Calculated properties

1. W$_3$MoSeTe$_7$ (P3m1), neutral Se-on-W antisite (site 1 of 3), 36-site supercell, all Δμ = 0 relative to the elemental phases: HSE06 hybrid DFT (remark: doubtful: it includes the strain energy of another functional's geometry) energy of formation 3.38 eV
2. Ba2SrZn (P4mm): MACE-MPA-0 (machine-learned potential) lowest zone-centre optic mode frequency (negative when imaginary) 40.00 cm^-1
3. InGaAsSb (P4mm), Ge incorporated on the As sublattice, 1 out of 8: HSE06 hybrid DFT DOS near E$_F$ (about ±0.4 eV) 0.313 states/eV per atom
4. CrNiMo$_2$B$_2$ (Pnc2): DFT (PBEsol) mean atomic volume 10.4 A^3/atom
5. CaCuF5 (C2/c), O substituting for F (site 1 of 3), 10% O: DFT (PBEsol) (remark: not the ground state) DOS near E$_F$ (about ±0.4 eV) 0.326 states/eV per atom, DOS spin polarization near E$_F$ -40.27 %, net spin magnetisation per cell 3.007 Bohr magnetons, maximum site-projected spin moment 0.706 Bohr magnetons
6. Hf$_6$PdAs$_2$ (P31m), neutral As-site vacancy, 27-atom host supercell: HISS DOS near E$_F$ (about ±0.4 eV) 0.524 states/eV per atom
7. MnFe2Ni2 (R-3m): PET-OMat-S (machine-learned potential) (remark: without LO-TO splitting) highest optical phonon frequency at Γ 266 cm^-1
8. Sc$_6$Pt$_4$AlGa (C2/m): GAM (remark: doubtful: it includes the strain energy of another functional's geometry) E$_{form}$ -0.72 eV/atom